First-principles data

r2SCAN predicts that a (011)-oriented surface of orthorhombic Y3Pd3InAl2 [Amm2] (outermost layer half a plane of In, subsurface YAl and, on the other side, outermost layer half a plane of In, subsurface Pd) has a surface energy γ̄ (mean of top and bottom surfaces) of 1.33 J/m2 and an average tensile surface stress (τ_11 + τ_22)/2 of 0.9 N/m.
r2SCAN gives a (100)-oriented surface of cubic ScRh3C [Pm-3m] (outermost layer ScRh, subsurface Rh2C and, on the other side, outermost layer Rh2C, subsurface ScRh) a surface energy γ̄ (mean of top and bottom surfaces) of 1.89 J/m2 and an average tensile surface stress (τ_11 + τ_22)/2 of 4.0 N/m.
r2SCAN predicts that a (001)-oriented surface of triclinic Sr2Ru7O18 [P-1] (outermost layer O, subsurface Ru and, on the other side, outermost layer O, subsurface Sr) has a surface energy γ̄ (mean of top and bottom surfaces) of 0.95 J/m2 and an average tensile surface stress (τ_11 + τ_22)/2 of -0.6 N/m.
r2SCAN gives a (110)-oriented surface of cubic HoIn3 [Pm-3m] (outermost layer 2 In, subsurface HoIn and, on the other side, outermost layer HoIn, subsurface 2 In) a surface energy γ̄ (mean of top and bottom surfaces) of 0.92 J/m2 and an average tensile surface stress (τ_11 + τ_22)/2 of 1.3 N/m.
r2SCAN predicts that the (111) surface of Fe15Ge [Cmmm] (ending in Fe7Ge over 8 Fe and, on the other side, ending in 8 Fe over Fe7Ge) has a surface energy γ̄ (mean of top and bottom surfaces) of 2.40 J/m2 and an average tensile surface stress (τ_11 + τ_22)/2 of 1.8 N/m.
r2SCAN predicts that the (101) surface of Ruddlesden-Popper SrLa2Al2O7 [I4/mmm] (ending in AlO over O and, on the other side, ending in O over La) has a surface energy γ̄ (mean of top and bottom surfaces) of 1.42 J/m2 and an average tensile surface stress (τ_11 + τ_22)/2 of 2.3 N/m.
r2SCAN predicts that a (001)-oriented surface of orthorhombic YSc2Zn [Immm] (outermost layer Sc, subsurface Sc and, on the other side, outermost layer YZn, subsurface Sc) has a surface energy γ̄ (mean of top and bottom surfaces) of 1.23 J/m2 and an average tensile surface stress (τ_11 + τ_22)/2 of 0.5 N/m.
r2SCAN predicts that the (10-12) surface of Sr2CuAgAs2 [P-6m2] (ending in CuAs over 2 Sr and, on the other side, ending in AgAs over 2 Sr) has a surface energy γ̄ (mean of top and bottom surfaces) of 0.74 J/m2, a lowest empty surface level below the bottom of the conduction band of 0.20 eV and an average tensile surface stress (τ_11 + τ_22)/2 of 0.3 N/m.
r2SCAN gives a (100)-oriented surface of tetragonal Sr2CoZnN [P4/mmm] (outermost layer SrZn, subsurface SrCoN and, on the other side, outermost layer SrCoN, subsurface SrZn) a surface energy γ̄ (mean of top and bottom surfaces) of 0.70 J/m2 and an average tensile surface stress (τ_11 + τ_22)/2 of 0.6 N/m.
r2SCAN predicts that a (001)-oriented surface of tetragonal Y4TaN5 [I4] (outermost layer N, subsurface Y4N4 and, on the other side, outermost layer Ta, subsurface Y4N4) has a surface energy γ̄ (mean of top and bottom surfaces) of 1.12 J/m2 and an average tensile surface stress (τ_11 + τ_22)/2 of 1.8 N/m.
r2SCAN predicts that a (110)-oriented surface of orthorhombic Y2Rh3Ge5 [Ibam] (outermost layer RhGe, subsurface 2 Ge and, on the other side, outermost layer Y, subsurface Rh) has a surface energy γ̄ (mean of top and bottom surfaces) of 1.45 J/m2 and an average tensile surface stress (τ_11 + τ_22)/2 of 2.2 N/m.
r2SCAN+rVV10 predicts that a (130)-oriented surface of orthorhombic Ca3As4 [Fdd2] (outermost layer Ca (out of 3 Ca), subsurface half a plane of As and 2 As and, on the other side, outermost layer half a plane of As, subsurface 2 Ca (out of 3 Ca) and 2 As) has a surface energy γ̄ (mean of top and bottom surfaces) of 0.79 J/m2 and an average tensile surface stress (τ_11 + τ_22)/2 of 0.8 N/m.
r2SCAN predicts that a (0001)-oriented surface of hexagonal Al5O8 [P6_3mc] (outermost layer Al, subsurface 3 O and, on the other side, outermost layer Al, subsurface 4 O) has a surface energy γ̄ (mean of top and bottom surfaces) of 1.45 J/m2 and an average tensile surface stress (τ_11 + τ_22)/2 of -4.8 N/m.
r2SCAN predicts that the (101) surface of Y2NbRu2 [Immm] (ending in Nb over Y and, on the other side, ending in Y over 2 Ru) has a surface energy γ̄ (mean of top and bottom surfaces) of 1.86 J/m2 and an average tensile surface stress (τ_11 + τ_22)/2 of 1.8 N/m.
r2SCAN predicts that a (10-11)-oriented surface of hexagonal YPd2Ga3 [P6/mmm] (outermost layer YGa2, subsurface Pd and, on the other side, outermost layer Pd, subsurface Ga) has a surface energy γ̄ (mean of top and bottom surfaces) of 1.47 J/m2 and an average tensile surface stress (τ_11 + τ_22)/2 of 1.9 N/m.
r2SCAN predicts that a (101)-oriented surface of orthorhombic Sr3V2H2O5 [Immm] (outermost layer H, subsurface Sr and H and, on the other side, outermost layer Sr, subsurface O) has a surface energy γ̄ (mean of top and bottom surfaces) of 1.26 J/m2, an occupied surface-state energy referenced to the valence band top of 0.34 eV and an average tensile surface stress (τ_11 + τ_22)/2 of 0.6 N/m.
r2SCAN predicts that the (001) surface of Y5Ir3 [P4/ncc] (ending in Ir over 2 Y, 4 Y and 4 Ir and, on the other side, ending in Ir over 4 Y and 4 Ir) has a surface energy γ̄ (mean of top and bottom surfaces) of 1.42 J/m2 and an average tensile surface stress (τ_11 + τ_22)/2 of 1.1 N/m.
r2SCAN gives a (10-12)-oriented surface of trigonal LaYAg2Sn2 [P3m1] (outermost layer Sn, subsurface LaYAg and, on the other side, outermost layer Ag, subsurface Sn) a surface energy γ̄ (mean of top and bottom surfaces) of 0.99 J/m2 and an average tensile surface stress (τ_11 + τ_22)/2 of 0.7 N/m.
r2SCAN predicts that a (111)-oriented surface of cubic Mn2FeGe [F-43m] (outermost layer half a plane of Mn, subsurface Ge and, on the other side, outermost layer half a plane of Mn, subsurface Mn and Fe) has a surface energy γ̄ (mean of top and bottom surfaces) of 1.62 J/m2 and an average tensile surface stress (τ_11 + τ_22)/2 of 1.5 N/m.
r2SCAN+rVV10 predicts that the (0001) surface of V2MoSe2S4 [P3m1] (ending in S over V, S and Se) has a surface energy γ̄ (mean of top and bottom surfaces) of 0.18 J/m2, an E_cleav of 22.5 meV Å⁻² and an average tensile surface stress (τ_11 + τ_22)/2 of 0.0 N/m.
r2SCAN gives the (10-10) surface of Y5Tl3 [P63/mcm] (ending in Y over Y and Tl and, on the other side, ending in YTl over Y) a surface energy γ̄ (mean of top and bottom surfaces) of 1.09 J/m2 and an average tensile surface stress (τ_11 + τ_22)/2 of 0.5 N/m.
r2SCAN predicts that a (113)-oriented surface of orthorhombic Cu2HgGeTe2S2 [Fmm2] (outermost layer Cu, subsurface S and, on the other side, outermost layer Te, subsurface Ge) has a surface energy γ̄ (mean of top and bottom surfaces) of 0.30 J/m2 and an average tensile surface stress (τ_11 + τ_22)/2 of 0.1 N/m.
r2SCAN predicts that a (010)-oriented surface of orthorhombic LaMnSi2 [Cmcm] (outermost layer Si, subsurface 2 Mn and, on the other side, outermost layer La, subsurface Si) has a surface energy γ̄ (mean of top and bottom surfaces) of 1.47 J/m2 and an average tensile surface stress (τ_11 + τ_22)/2 of 0.1 N/m.
r2SCAN predicts that a (001)-oriented surface of orthorhombic La3In5 [Cmcm] (outermost layer half a plane of In, subsurface 2 La and, on the other side, outermost layer half a plane of In, subsurface LaIn3) has a surface energy γ̄ (mean of top and bottom surfaces) of 1.03 J/m2 and an average tensile surface stress (τ_11 + τ_22)/2 of 0.5 N/m.
r2SCAN gives a (110)-oriented surface of monoclinic LaMg11Ag [C2/m] (outermost layer Mg, subsurface Mg and Mg3Ag and, on the other side, outermost layer LaMg4, subsurface Mg) a surface energy γ̄ (mean of top and bottom surfaces) of 0.85 J/m2 and an average tensile surface stress (τ_11 + τ_22)/2 of 0.4 N/m.
r2SCAN predicts that the (001) surface of CoGa5 [I4/mcm] (ending in Ga over 2 Ga and, on the other side, ending in 2 Ga over Co) has a surface energy γ̄ (mean of top and bottom surfaces) of 1.17 J/m2 and an average tensile surface stress (τ_11 + τ_22)/2 of 2.6 N/m.
r2SCAN predicts that the (0001) surface of Tb2Co2I [P63/mmc] (ending in I over Tb and, on the other side, ending in Tb over Co) has a surface energy γ̄ (mean of top and bottom surfaces) of 0.47 J/m2 and an average tensile surface stress (τ_11 + τ_22)/2 of 0.3 N/m.
r2SCAN+rVV10 gives a (001)-oriented surface of orthorhombic Y3InO [Ama2] (outermost layer Y, subsurface Y and O and, on the other side, outermost layer Y, subsurface In) a surface energy γ̄ (mean of top and bottom surfaces) of 1.21 J/m2 and an average tensile surface stress (τ_11 + τ_22)/2 of 0.8 N/m.
r2SCAN gives a (100)-oriented surface of orthorhombic MoCoB [Pnma] (outermost layer half a plane of Mo, subsurface Mo and, on the other side, outermost layer half a plane of Mo, subsurface Co) a surface energy γ̄ (mean of top and bottom surfaces) of 4.04 J/m2 and an average tensile surface stress (τ_11 + τ_22)/2 of 3.1 N/m.
r2SCAN+rVV10 gives the (0001) surface of La8Bi4SbTe3 [R-3m] (ending in half a plane of La over 4 Bi and, on the other side, ending in half a plane of La over SbTe3) a surface energy γ̄ (mean of top and bottom surfaces) of 1.30 J/m2 and an average tensile surface stress (τ_11 + τ_22)/2 of 0.0 N/m.
r2SCAN gives a (10-11)-oriented surface of Ti4GeC3 MAX phase (outermost layer Ti, subsurface C (out of TiC), Ge, Ti, Ti, Ti, C, C, TiC, Ti, Ge, C and Ti and, on the other side, outermost layer Ge, subsurface Ti, Ti, C, TiC, Ge, C, Ti, Ti, Ti (out of TiC), Ti, C, C, C and TiC) a surface energy γ̄ (mean of top and bottom surfaces) of 2.26 J/m2 and an average tensile surface stress (τ_11 + τ_22)/2 of 2.8 N/m.
r2SCAN+U gives a (10-11)-oriented surface of 6H-Ba3NiRu2O9 (outermost layer half a plane of Ni, subsurface Ba2O6 and, on the other side, outermost layer BaO, subsurface half a plane of Ni and BaO) a surface energy γ̄ (mean of top and bottom surfaces) of 0.99 J/m2, an occupied surface-state energy referenced to the valence band top of 0.15 eV, a lowest empty surface level below the bottom of the conduction band of 0.18 eV and an average tensile surface stress (τ_11 + τ_22)/2 of 0.6 N/m.